First-principles data

Within r²SCAN, Na2UTeO7 (Ama2) is found to have an n-type DOS effective mass of 20 mₑ, an effective DOS N$_c$ (T = 300 K) of 2.3e+21 cm⁻³, an energy distance from the lowest conduction band to the next of 0.00 eV, a hole effective mass m$_h$* of 8.4 mₑ, a valence-band density-of-states effective mass of 13 mₑ and a N$_v$ at 300 K of 1.1e+21 cm⁻³. C$_{14}$H$_{10}$IN (#9) was studied in r2SCAN+rVV10, where its n-type DOS effective mass equals 6.8 mₑ, its effective DOS N$_c$ (T = 300 K) equals 4.5e+20 cm⁻³, its energy distance from the lowest conduction band to the next equals 0.00 eV, its hole effective mass m$_h$* equals 7.4 mₑ, its valence-band density-of-states effective mass equals 9.5 mₑ and its N$_v$ at 300 K equals 7.3e+20 cm⁻³. CsBiCuBr$_6$ (#1) was studied in r2SCAN+rVV10, where its n-type DOS effective mass equals 4.4 mₑ, its effective DOS N$_c$ (T = 300 K) equals 2.4e+20 cm⁻³, its gap to the next-higher conduction band in the same spin channel equals 2.62 eV, its spin splitting between the conduction band edges equals 2.60 eV, its hole effective mass m$_h$* equals 3.1 mₑ and its valence-band density-of-states effective mass equals 4.0 mₑ. SrMn$_3$Br$_8$ (#166) was studied in r2SCAN+U+rVV10, where its n-type DOS effective mass equals 4.3 mₑ, its effective DOS N$_c$ (T = 300 K) equals 2.3e+20 cm⁻³, its gap to the next-higher conduction band in the same spin channel equals 0.00 eV, its hole effective mass m$_h$* equals 3.8 mₑ, its valence-band density-of-states effective mass equals 8.6 mₑ and its N$_v$ at 300 K equals 6.3e+20 cm⁻³.